Simulation summary

* orthorhombic AsCaNaO4 (Pnma, no. 62): r²SCAN density 3.37 g/cm³, energy above competing phases -46 meV/atom, cohesive energy 4.79 eV/atom
* orthorhombic Ba2La2O5 (Pnma, no. 62): r²SCAN density 5.63 g/cm³, energy above competing phases 70 meV/atom, cohesive energy 6.12 eV/atom